Relaxed structures from a DFT study of interstitial O near the interface of Al2SiO5 on GaN(0001)

They can include metastable forms and reference structures, such as a clean host or a free molecule. Learned potentials proposed many of the starting structures, and made any amorphous part.

A periodic cell (Al30Ga75H4N75O77Si15, charge +1, net moment 1 μB), relaxed in r2SCAN:
276
Lattice="11.4785 0 0 -0.4415 11.47 0 0.5053 -0.5656 23.5528" pbc="T T T"
N 3.565 0.921 0.033
N 7.205 8.588 0.049
N 0.44 1.663 0.065
N 2.655 3.963 0.084
N 8.034 5.554 0.097
N 10.264 7.852 0.106
N 0.978 10.136 0.057
N 9.352 10.866 0.087
Ga 8.434 0.724 0.51
Ga 5.361 1.495 0.504
Ga 10.654 3.012 0.642
Ga 7.532 3.732 0.559
Ga 4.466 4.517 0.594
Ga 9.838 5.997 0.635
Ga 6.647 6.814 0.629
Ga 3.635 7.545 0.588
Ga 5.812 9.823 0.555
Ga 2.805 10.557 0.611
Ga 2.221 2.187 0.697
Ga 1.379 5.265 0.684
Ga 0.565 8.339 0.716
Ga 8.893 9.084 0.747
Ga -0.363 11.383 0.736
N 8.453 0.684 2.484
N 5.379 1.443 2.478
N 7.576 3.736 2.518
N 5.823 9.875 2.519
N 2.274 2.188 2.616
N 10.67 2.981 2.586
N 4.486 4.497 2.556
N 1.405 5.287 2.612
N 9.806 6.036 2.581
N 6.694 6.804 2.583
N 3.604 7.562 2.557
N 0.545 8.334 2.624
N 2.742 10.613 2.561
N -0.364 11.375 2.644
N 8.922 9.096 2.653
Ga 6.697 0.181 3.17
Ga 3.63 0.923 3.203
Ga 8.891 2.465 3.177
Ga 5.813 3.225 3.168
Ga 2.734 3.988 3.214
Ga 11.117 4.761 3.235
Ga 8.021 5.522 3.188
Ga 4.928 6.281 3.194
Ga 7.129 8.588 3.212
Ga 4.066 9.342 3.197
Ga 9.331 10.895 3.238
Ga 0.508 1.702 3.254
Ga 1.87 7.058 3.256
Ga 10.25 7.813 3.25
Ga 0.99 10.121 3.258
N 6.711 0.176 5.129
N 8.914 2.459 5.129
N 5.824 3.227 5.122
N 8.037 5.522 5.14
N 4.936 6.286 5.143
N 3.623 0.927 5.156
N 0.527 1.692 5.195
N 2.734 3.983 5.163
N 11.131 4.755 5.171
N 1.861 7.059 5.191
N 10.258 7.826 5.188
N 7.144 8.59 5.16
N 4.063 9.349 5.151
N 0.982 10.121 5.196
N 9.356 10.886 5.176
Ga 11.564 -0.091 5.837
Ga 8.473 0.686 5.795
Ga 5.386 1.451 5.777
Ga 2.302 2.202 5.814
Ga 10.676 2.971 5.793
Ga 7.589 3.733 5.766
Ga 4.503 4.503 5.778
Ga 1.422 5.266 5.801
Ga 9.805 6.033 5.784
Ga 6.7 6.796 5.773
Ga 3.636 7.567 5.807
Ga 0.547 8.34 5.835
Ga 8.913 9.096 5.801
Ga 5.821 9.863 5.798
Ga 2.751 10.617 5.829
N 8.498 0.682 7.742
N 5.385 1.458 7.721
N 10.694 2.97 7.738
N 7.602 3.729 7.716
N 4.503 4.506 7.726
N 1.433 5.271 7.744
N 9.828 6.035 7.722
N 6.705 6.793 7.719
N 3.645 7.565 7.748
N 5.822 9.863 7.749
N 11.565 -0.1 7.797
N 2.304 2.196 7.777
N 0.568 8.356 7.783
N 8.928 9.088 7.751
N 2.751 10.612 7.789
Ga 6.718 0.191 8.34
Ga 8.049 5.528 8.309
Ga 3.646 0.921 8.405
Ga 0.523 1.692 8.393
Ga 8.934 2.469 8.372
Ga 5.826 3.243 8.356
Ga 2.75 3.998 8.383
Ga 11.147 4.753 8.353
Ga 4.945 6.279 8.393
Ga 1.89 7.054 8.387
Ga 10.275 7.82 8.364
Ga 7.153 8.575 8.363
Ga 4.067 9.326 8.441
Ga 9.348 10.86 8.425
Ga 0.993 10.137 8.469
N 8.077 5.542 10.233
N 6.723 0.217 10.261
N 8.953 2.483 10.332
N 5.827 3.26 10.302
N 2.744 3.998 10.349
N 11.166 4.745 10.3
N 4.946 6.259 10.347
N 1.906 7.048 10.318
N 10.32 7.806 10.3
N 7.148 8.562 10.302
N 3.658 0.918 10.37
N 0.514 1.687 10.357
N 4.07 9.299 10.405
N 9.319 10.842 10.406
N 0.994 10.172 10.479
Ga 9.836 6.034 10.845
Ga 8.452 0.703 10.95
Ga 5.427 1.46 10.926
Ga 2.301 2.197 10.873
Ga 7.607 3.789 10.855
Ga 1.432 5.292 10.931
Ga 6.723 6.772 10.884
Ga 0.596 8.323 10.931
Ga 5.854 9.879 10.895
Ga 11.5 -0.073 11.035
Ga 10.705 2.996 10.97
Ga 4.508 4.505 11.008
Ga 8.917 9.004 11.005
Ga 3.648 7.509 11.109
Ga 2.821 10.608 11.119
H 9.016 8.59 12.473
O 6.024 10.354 12.604
O 2.286 2.052 12.742
O 7.597 3.824 12.709
O 9.793 5.66 12.69
O 6.836 6.394 12.671
O 1.049 8.24 12.728
O 8.391 1.071 12.817
O 5.514 1.802 12.794
O 1.169 5.462 12.826
O 11.131 0.352 12.892
O 11.127 3.142 12.878
O 4.188 4.161 12.868
O 3.604 7.036 12.893
O 3.304 10.64 12.901
Al 7.17 2.247 13.414
Al 0.65 1.762 13.501
Al 3.924 2.244 13.543
Al 11.139 4.821 13.468
Al 8.197 5.434 13.498
Al 2.165 6.625 13.748
Al 9.554 0.167 13.854
O 8.193 10.074 13.973
Si 6.506 10.075 14.075
Si 0.626 8.841 14.167
Al 6.367 7.067 14.264
Si 4.316 4.775 14.395
O 10.557 8.856 14.437
Si 2.908 10.876 14.426
O 1.407 10.205 14.521
O 8.144 7.053 14.588
O 5.954 8.668 14.616
O 3.552 0.991 14.763
O 5.536 5.659 14.849
Al 8.892 8.626 14.812
O 8.73 4.537 14.918
O 2.892 5.357 15.034
O 1.231 7.532 15.031
O 7.286 2.37 15.089
O 4.268 3.246 15.053
O 6.587 -0.29 15.163
O 0.862 1.705 15.156
O 11.175 5.286 15.232
O 9.767 0.722 15.441
O 3.635 10.339 15.85
Si 9.755 4.836 16.05
Al 0.096 6.805 16.331
O 8.639 9.197 16.397
Al 3.971 2.222 16.52
Si 6.856 2.433 16.581
Al 5.288 11.014 16.647
Al 1.227 1.226 16.721
O 5.536 1.443 16.825
Al 2.554 4.744 16.796
Al 9.529 1.108 17.038
O 10.021 3.545 16.997
O 9.736 6.225 16.954
O 0.851 10.875 16.968
O 1.455 3.362 17.084
O 6.606 3.871 17.208
O 11.281 8.314 17.166
O 1.49 6.111 17.265
O 2.89 1.118 17.354
Al 2.728 10.77 17.387
O 7.911 1.623 17.593
O 3.935 3.811 17.552
O 3.979 6.799 17.593
O 6.734 6.844 17.758
Si 8.184 9.636 17.824
O 6.579 10.082 17.772
Al 11.469 3.294 17.941
Si 0.466 9.56 17.857
O 11.221 1.437 17.984
Al 2.431 7.39 18.095
O 2.1 9.137 18.056
O 9.42 -0.36 18.228
Al 8.444 6.764 18.214
O 4.286 10.824 18.213
Al 5.463 4.058 18.514
Si 5.325 6.947 18.514
O 8.532 8.434 18.845
Al 5.478 10.083 19.242
O 11.299 10.159 19.188
Al 10.778 0.094 19.296
O 8.774 5.381 19.301
Al 7.505 1.746 19.424
O 11.269 4.2 19.422
O 0.875 7.262 19.423
O 5.004 8.325 19.371
O 5.295 5.57 19.475
O 9.114 2.625 19.598
O 6.129 2.807 19.597
Si 9.648 4.18 19.813
O 2.083 6.917 19.894
O 7.116 0.051 19.97
O 10.658 0.887 20.921
O 5.27 10.063 21.111
O 1.781 -0.358 21.317
O 1.37 2.571 21.299
O 2.283 4.74 21.286
O 9.386 7.225 21.344
O 2.767 8.838 21.333
O 7.97 9.784 21.342
O 7.584 1.957 21.359
O 4.553 2.609 21.408
O 10.011 3.911 21.43
O 3.934 6.653 21.425
O 6.303 7.446 21.363
Al 9.376 2.161 21.55
Si 6.178 2.928 21.52
Al 0.415 4.236 21.529
O 6.639 4.469 21.469
Al 5.585 5.843 21.487
Al 4.566 8.416 21.469
O 0.106 8.753 21.506
Si 6.72 10.778 21.501
O 0.46 6.164 21.571
Si 2.321 6.334 21.688
Al 7.895 8.07 21.71
Al 0.813 0.987 21.771
Al 3 3.206 21.796
Si 1.464 9.601 21.849
Si 10.853 7.371 21.925
H 4.023 0.361 22.565
H 8.518 5.001 22.631
H 9.867 10.219 22.622
N 7.158 -0.349 23.262
N 9.429 1.931 23.434
N 6.269 2.698 23.421
N 11.668 4.186 23.498
N 5.42 5.712 23.509
N 2.315 6.508 23.472
N 4.587 8.729 23.46

A periodic cell (Al30Ga75H4N75O77Si15, charge +1, net moment 1 μB), relaxed in r2SCAN:
276
Lattice="11.4785 0 0 -0.4415 11.47 0 0.5053 -0.5656 23.5528" pbc="T T T"
N 3.559 0.925 0.024
N 0.46 1.666 0.036
N 0.945 10.114 0.044
N 2.665 3.967 0.114
N 8.028 5.559 0.109
N 10.246 7.845 0.101
N 7.189 8.6 0.056
N 9.335 10.878 0.099
Ga 8.427 0.737 0.513
Ga 5.351 1.507 0.504
Ga 10.672 3.026 0.618
Ga 7.537 3.737 0.567
Ga 4.469 4.517 0.604
Ga 9.829 5.998 0.642
Ga 6.646 6.818 0.639
Ga 3.62 7.544 0.584
Ga 5.788 9.831 0.551
Ga 2.781 10.557 0.584
Ga 2.224 2.199 0.698
Ga 1.391 5.302 0.66
Ga 0.545 8.329 0.742
Ga -0.374 11.398 0.728
Ga 8.882 9.091 0.754
N 8.443 0.693 2.484
N 5.371 1.45 2.475
N 7.571 3.74 2.523
N 5.806 9.882 2.51
N 2.731 10.614 2.538
N 2.272 2.192 2.617
N 10.672 2.987 2.568
N 4.487 4.502 2.565
N 1.403 5.294 2.605
N 9.8 6.039 2.587
N 6.689 6.81 2.588
N 3.603 7.568 2.554
N 0.528 8.339 2.643
N -0.37 11.385 2.635
N 8.912 9.102 2.655
Ga 6.688 0.188 3.169
Ga 3.622 0.925 3.197
Ga 8.894 2.473 3.172
Ga 5.809 3.229 3.176
Ga 2.728 3.996 3.21
Ga 11.12 4.765 3.228
Ga 8.015 5.526 3.191
Ga 4.923 6.287 3.199
Ga 7.116 8.595 3.21
Ga 4.053 9.346 3.195
Ga 9.323 10.904 3.231
Ga 0.506 1.711 3.251
Ga 1.865 7.06 3.253
Ga 10.236 7.815 3.259
Ga 0.98 10.128 3.254
N 6.705 0.179 5.128
N 8.913 2.465 5.126
N 5.818 3.228 5.128
N 8.027 5.524 5.142
N 4.93 6.29 5.147
N 4.057 9.353 5.146
N 3.619 0.931 5.15
N 0.524 1.701 5.191
N 2.73 3.988 5.163
N 11.13 4.757 5.166
N 1.858 7.063 5.19
N 10.246 7.828 5.192
N 7.133 8.594 5.155
N 0.977 10.13 5.19
N 9.349 10.894 5.168
Ga 11.556 -0.082 5.827
Ga 8.469 0.693 5.794
Ga 5.38 1.453 5.781
Ga 2.299 2.208 5.815
Ga 10.674 2.977 5.794
Ga 7.585 3.734 5.768
Ga 4.497 4.507 5.783
Ga 1.419 5.271 5.803
Ga 9.799 6.029 5.777
Ga 6.694 6.801 5.776
Ga 3.63 7.571 5.809
Ga 0.542 8.344 5.825
Ga 8.901 9.105 5.792
Ga 5.814 9.867 5.798
Ga 2.747 10.623 5.823
N 8.493 0.685 7.743
N 5.381 1.458 7.728
N 10.691 2.975 7.74
N 7.596 3.726 7.718
N 4.498 4.509 7.732
N 1.431 5.276 7.748
N 9.819 6.025 7.711
N 6.698 6.795 7.723
N 8.914 9.098 7.736
N 5.82 9.864 7.749
N 11.557 -0.088 7.782
N 2.302 2.202 7.783
N 3.639 7.567 7.752
N 0.56 8.361 7.771
N 2.755 10.618 7.777
Ga 6.716 0.189 8.344
Ga 8.042 5.526 8.307
Ga 10.254 7.819 8.325
Ga 3.641 0.922 8.411
Ga 0.519 1.697 8.396
Ga 8.932 2.47 8.377
Ga 5.82 3.245 8.361
Ga 2.747 4.005 8.396
Ga 11.146 4.758 8.357
Ga 4.938 6.28 8.402
Ga 1.881 7.063 8.388
Ga 7.151 8.576 8.368
Ga 4.067 9.33 8.439
Ga 0.991 10.151 8.438
Ga 9.348 10.862 8.421
N 8.066 5.532 10.231
N 10.282 7.799 10.241
N 6.726 0.209 10.269
N 8.956 2.48 10.34
N 5.82 3.259 10.31
N 11.171 4.752 10.306
N 1.886 7.072 10.329
N 7.152 8.557 10.309
N 3.654 0.916 10.382
N 0.512 1.692 10.361
N 2.741 4.01 10.368
N 4.934 6.259 10.359
N 4.077 9.301 10.4
N 0.997 10.193 10.421
N 9.328 10.841 10.404
Ga 9.826 6.037 10.829
Ga 8.46 0.693 10.948
Ga 5.427 1.457 10.918
Ga 2.297 2.204 10.88
Ga 7.603 3.781 10.858
Ga 6.718 6.766 10.887
Ga 0.543 8.353 10.851
Ga 5.858 9.872 10.907
Ga 11.511 -0.075 11.037
Ga 10.709 3.003 10.98
Ga 4.507 4.505 11.037
Ga 1.431 5.314 10.951
Ga 8.926 8.997 11.002
Ga 3.633 7.52 11.11
Ga 2.808 10.593 11.107
H 9.107 8.613 12.478
O 0.56 8.473 12.643
O 6.116 10.294 12.623
O 2.286 2.045 12.747
O 7.59 3.791 12.714
O 9.78 5.65 12.666
O 6.833 6.366 12.671
O 8.399 1.03 12.825
O 5.523 1.754 12.792
O 11.145 0.35 12.908
O 11.144 3.157 12.885
O 4.204 4.137 12.909
O 1.196 5.486 12.854
O 3.568 7.07 12.889
O 3.25 10.471 12.902
Al 7.177 2.209 13.416
Al 0.657 1.773 13.524
Al 3.93 2.166 13.548
Al 11.14 4.851 13.463
Al 8.2 5.396 13.498
Al 9.569 0.152 13.858
Al 2.324 6.429 13.876
O 8.293 10 14.028
Si 6.579 10.014 14.099
Si 0.622 8.773 14.173
Al 6.373 7.022 14.27
Si 2.857 10.788 14.418
Si 4.398 4.657 14.466
O 8.137 7.004 14.595
O 5.989 8.626 14.647
O 1.321 10.179 14.558
O 3.521 0.893 14.706
O 8.768 4.507 14.906
O 5.602 5.585 14.868
O 1.451 7.558 14.929
O 10.68 8.359 14.886
Al 8.922 8.527 14.912
O 7.339 2.315 15.09
O 4.376 3.12 15.058
O 2.988 5.247 15.119
O 6.648 -0.345 15.179
O 0.867 1.74 15.186
O 11.163 5.373 15.193
O 9.807 0.672 15.454
O 3.617 10.279 15.849
Si 9.775 4.896 16.038
Al 11.496 7 16.179
O 8.659 9.184 16.459
Al 4.037 2.237 16.588
Si 6.909 2.399 16.581
Al 5.303 10.98 16.635
Al 1.257 1.254 16.745
O 5.586 1.404 16.832
O 9.688 6.299 16.909
Al 9.557 1.048 17.048
O 10.058 3.634 17.013
Al 2.559 4.805 17.022
O 0.876 10.871 17.026
O 1.434 6.238 17.091
O 1.497 3.367 17.175
O 6.665 3.841 17.201
O 2.929 1.114 17.34
O 11.359 8.273 17.418
Al 2.741 10.764 17.384
O 4.023 3.79 17.544
O 4.036 6.882 17.488
O 7.96 1.603 17.608
O 6.756 6.882 17.744
O 6.596 10.068 17.804
Al 2.444 7.42 17.933
Si 8.197 9.622 17.884
O 11.217 1.453 17.983
Al 11.472 3.326 17.961
Si 0.503 9.592 17.981
Al 8.461 6.771 18.215
O 2.131 9.149 18.187
O 4.299 10.809 18.198
O 9.441 -0.375 18.277
Al 5.532 4.06 18.511
Si 5.338 6.961 18.478
O 8.539 8.425 18.907
O 2.544 5.2 19.079
Al 5.476 10.085 19.245
Al 10.789 0.152 19.326
O 8.779 5.371 19.276
O 11.349 10.251 19.281
Al 7.54 1.74 19.44
O 5.319 5.583 19.433
O 5.002 8.314 19.397
O 11.285 4.217 19.456
O 2.285 6.425 19.533
O 9.151 2.62 19.613
O 6.173 2.808 19.602
Si 9.658 4.191 19.824
O 7.07 0.056 19.99
O 10.726 0.921 20.947
O 5.22 10.047 21.111
O 1.88 -0.445 21.334
O 1.444 2.594 21.276
O 2.365 8.341 21.334
O 7.923 9.779 21.338
O 7.615 1.959 21.364
O 4.572 2.767 21.392
O 10.014 3.943 21.443
O 0.458 6.327 21.419
O 3.985 6.641 21.434
O 9.322 7.147 21.362
O 6.331 7.414 21.357
Al 4.7 8.328 21.436
Si 6.215 2.956 21.518
Al 0.438 4.311 21.518
O 6.717 4.487 21.456
O 2.228 4.859 21.502
Al 5.604 5.808 21.505
O 11.314 8.881 21.547
Si 6.682 10.78 21.514
Al 9.413 2.183 21.567
Al 0.924 0.981 21.738
Si 2.315 6.544 21.679
Al 7.895 8.071 21.721
Al 3.011 3.315 21.818
Si 10.782 7.393 21.92
Si 1.309 9.504 21.855
H 4.006 0.367 22.557
H 8.514 5.009 22.643
H 9.868 10.225 22.635
N 7.138 -0.343 23.262
N 9.436 1.941 23.443
N 6.277 2.704 23.414
N 4.561 8.728 23.406
N 11.669 4.218 23.485
N 5.425 5.71 23.513
N 2.306 6.546 23.507

A periodic cell (Al30Ga75H4N75O77Si15, charge +1, net moment 1 μB), relaxed in r2SCAN:
276
Lattice="11.4785 0 0 -0.4415 11.47 0 0.5053 -0.5656 23.5528" pbc="T T T"
N 3.576 0.908 0.027
N 10.294 7.841 0.048
N 0.981 10.116 0.033
N 0.455 1.671 0.05
N 2.687 3.954 0.062
N 8.073 5.555 0.078
N 7.214 8.624 0.054
N 9.374 10.869 0.074
N 1.804 7.105 0.198
Ga 8.444 0.716 0.508
Ga 5.368 1.497 0.507
Ga 7.554 3.733 0.542
Ga 10.66 3.008 0.621
Ga 4.5 4.516 0.579
Ga 9.874 6.012 0.607
Ga 6.713 6.832 0.622
Ga 3.774 7.555 0.632
Ga 5.833 9.859 0.563
Ga 2.798 10.544 0.598
Ga 2.237 2.172 0.68
Ga 1.388 5.168 0.708
Ga 8.924 9.077 0.713
Ga -0.341 11.39 0.709
Ga 0.47 8.433 0.827
N 8.46 0.686 2.483
N 5.383 1.449 2.481
N 7.585 3.742 2.507
N 4.497 4.503 2.546
N 5.824 9.885 2.526
N 2.283 2.197 2.603
N 10.677 2.992 2.571
N 1.417 5.286 2.619
N 9.819 6.046 2.568
N 6.711 6.812 2.576
N 3.618 7.563 2.572
N 8.933 9.1 2.632
N 2.74 10.616 2.558
N -0.355 11.386 2.628
N 0.522 8.362 2.71
Ga 6.704 0.191 3.174
Ga 3.634 0.927 3.199
Ga 0.513 1.712 3.243
Ga 8.899 2.469 3.168
Ga 5.825 3.23 3.163
Ga 2.754 3.987 3.22
Ga 11.114 4.767 3.235
Ga 8.037 5.524 3.179
Ga 4.951 6.275 3.201
Ga 7.14 8.6 3.204
Ga 4.069 9.36 3.207
Ga 9.341 10.898 3.227
Ga 1.867 7.068 3.262
Ga 10.23 7.815 3.283
Ga 0.991 10.151 3.289
N 6.713 0.183 5.13
N 8.918 2.466 5.122
N 5.827 3.233 5.117
N 8.041 5.526 5.134
N 4.942 6.29 5.143
N 3.624 0.933 5.152
N 0.529 1.7 5.186
N 2.74 3.988 5.163
N 11.134 4.762 5.168
N 1.863 7.064 5.193
N 10.249 7.828 5.21
N 7.147 8.597 5.153
N 4.062 9.355 5.154
N 0.983 10.136 5.217
N 9.359 10.891 5.169
Ga 11.56 -0.079 5.843
Ga 8.477 0.693 5.791
Ga 5.387 1.458 5.776
Ga 2.302 2.207 5.815
Ga 10.678 2.976 5.791
Ga 7.593 3.738 5.763
Ga 4.508 4.507 5.783
Ga 1.425 5.27 5.804
Ga 9.805 6.034 5.794
Ga 6.708 6.803 5.772
Ga 3.639 7.57 5.809
Ga 0.546 8.347 5.839
Ga 8.911 9.107 5.809
Ga 5.824 9.869 5.796
Ga 2.753 10.627 5.839
N 8.494 0.688 7.738
N 5.381 1.463 7.718
N 10.693 2.976 7.735
N 7.599 3.734 7.712
N 4.501 4.511 7.727
N 1.431 5.274 7.743
N 9.826 6.037 7.727
N 6.703 6.798 7.716
N 3.644 7.566 7.746
N 5.821 9.868 7.745
N 11.56 -0.092 7.8
N 2.3 2.203 7.776
N 0.565 8.36 7.786
N 8.924 9.095 7.754
N 2.748 10.618 7.792
Ga 6.714 0.197 8.339
Ga 8.046 5.532 8.312
Ga 3.642 0.928 8.407
Ga 0.52 1.699 8.397
Ga 8.932 2.474 8.371
Ga 5.823 3.247 8.358
Ga 2.749 4.003 8.389
Ga 11.147 4.757 8.359
Ga 4.944 6.282 8.399
Ga 1.887 7.058 8.389
Ga 10.27 7.824 8.367
Ga 7.15 8.579 8.365
Ga 4.066 9.329 8.437
Ga 9.343 10.867 8.429
Ga 0.988 10.142 8.473
N 8.072 5.547 10.234
N 6.713 0.222 10.259
N 8.948 2.487 10.328
N 5.82 3.263 10.301
N 11.164 4.75 10.304
N 1.9 7.051 10.317
N 10.31 7.811 10.302
N 7.142 8.565 10.299
N 3.645 0.922 10.367
N 0.506 1.692 10.356
N 2.74 4.003 10.353
N 4.941 6.261 10.351
N 4.064 9.301 10.391
N 9.309 10.848 10.405
N 0.984 10.175 10.48
Ga 5.411 1.463 10.927
Ga 2.292 2.203 10.877
Ga 7.601 3.793 10.85
Ga 1.43 5.298 10.943
Ga 9.83 6.037 10.852
Ga 6.718 6.776 10.892
Ga 0.587 8.324 10.93
Ga 5.845 9.881 10.889
Ga 11.489 -0.069 11.039
Ga 8.441 0.708 10.952
Ga 10.698 3.001 10.973
Ga 4.504 4.507 11.021
Ga 8.908 9.011 11.006
Ga 3.642 7.518 11.109
Ga 2.816 10.607 11.111
H 9.007 8.611 12.478
O 6.022 10.334 12.596
O 2.262 2.063 12.742
O 7.583 3.827 12.699
O 9.79 5.661 12.695
O 6.842 6.405 12.676
O 1.012 8.216 12.729
O 8.366 1.076 12.815
O 5.479 1.806 12.789
O 1.175 5.462 12.838
O 11.104 0.361 12.887
O 11.115 3.148 12.874
O 4.181 4.16 12.881
O 3.587 7.065 12.888
O 3.326 10.601 12.88
Al 7.137 2.252 13.396
Al 0.629 1.765 13.498
Al 11.141 4.824 13.473
Al 8.193 5.428 13.505
Al 3.893 2.246 13.566
Al 2.156 6.65 13.76
Al 9.528 0.177 13.863
O 8.168 10.085 13.986
Si 6.483 10.076 14.078
Si 0.593 8.846 14.159
Al 6.371 7.059 14.28
Si 4.306 4.776 14.407
O 10.53 8.902 14.439
O 1.383 10.219 14.448
Si 2.898 10.858 14.395
O 8.149 7.046 14.601
O 5.956 8.662 14.63
O 3.505 0.965 14.734
O 5.56 5.627 14.84
Al 8.874 8.635 14.819
O 8.727 4.503 14.906
O 2.922 5.438 15.039
O 1.181 7.548 15.04
O 6.528 -0.275 15.138
O 7.184 2.391 15.066
O 4.173 3.256 15.088
O 0.816 1.699 15.159
O 11.174 5.253 15.24
O 9.737 0.754 15.441
O 3.599 10.307 15.827
Si 9.756 4.773 16.042
Al 0.095 6.768 16.369
O 8.663 9.218 16.4
Al 1.126 0.974 16.631
Al 3.817 2.264 16.597
Si 6.753 2.435 16.556
Al 5.242 11.034 16.63
O 5.42 1.467 16.819
Al 2.636 4.862 16.828
O 10.046 3.416 16.927
O 0.79 10.696 16.882
Al 9.51 1.279 17.009
O 1.551 3.48 16.992
O 9.736 6.138 16.971
O 6.587 3.878 17.201
O 2.768 1.034 17.327
O 1.51 6.171 17.267
O 11.219 8.193 17.319
Al 2.694 10.692 17.371
O 7.827 1.615 17.534
O 3.944 3.823 17.628
O 4.021 6.732 17.561
O 6.78 6.821 17.735
O 6.56 10.098 17.728
Al 11.58 3.255 17.831
Si 8.175 9.681 17.809
O 11.273 1.404 17.922
Si 0.43 9.474 17.906
O 2.07 9.095 18.086
O 9.386 -0.299 18.21
Al 8.481 6.762 18.239
Al 2.494 7.367 18.151
O 4.253 10.803 18.194
Al 5.487 4.061 18.531
Si 5.371 6.937 18.48
O 8.503 8.466 18.833
Al 5.477 10.082 19.212
O 11.285 10.185 19.184
Al 10.756 0.111 19.258
O 11.269 4.062 19.34
O 8.806 5.342 19.305
O 5.033 8.315 19.324
Al 7.493 1.718 19.361
O 9.092 2.557 19.527
O 5.366 5.581 19.484
O 6.15 2.809 19.612
O 2.079 6.92 19.735
Si 9.67 4.104 19.763
O 7.077 0.051 19.905
O 10.661 0.875 20.901
Si 2.565 6.298 21.061
O 5.328 10.065 21.101
O 2.319 4.714 21.195
O 1.745 -0.393 21.324
O 1.379 2.562 21.299
O 11.527 5.958 21.265
O 9.344 7.358 21.334
O 2.916 9.009 21.285
O 7.58 1.872 21.355
O 4.572 2.598 21.407
O 10 3.791 21.383
O 4.092 6.637 21.435
O 6.36 7.499 21.352
O 0.2 8.646 21.397
O 8.02 9.907 21.351
Al 9.374 2.096 21.527
Si 6.2 2.903 21.5
Al 0.379 4.223 21.461
O 6.706 4.436 21.473
Al 5.727 5.859 21.455
Al 4.624 8.443 21.468
Si 6.731 10.855 21.477
Al 0.814 0.972 21.747
Al 7.908 8.193 21.709
Al 3.009 3.191 21.767
Si 10.855 7.306 21.817
Si 1.504 9.546 21.791
O 1.898 6.918 22.49
H 4.034 0.339 22.558
H 8.559 4.997 22.61
H 9.882 10.23 22.607
N 7.155 -0.337 23.27
N 9.438 1.918 23.426
N 6.29 2.692 23.413
N 11.696 4.192 23.469
N 5.489 5.709 23.505
N 4.607 8.723 23.471
